O-deficient site (V_O) with added H close to the a-HfO2/a-InGaZn4O7 interface, distance from interface 1 into the amorphous InGaZn4O7: 0.6 Å by r2SCAN meta-GGA (remark: one site in one model; shallow levels aren't counted; the passivant doesn't stay bonded at the defect; a nearby site is lower; a lower state of another sort isn't counted; includes a wider rearrangement of the stack; its depth differs with its charge) -> stable defect charge from VBM to CBM of amorphous InGaZn4O7 3 e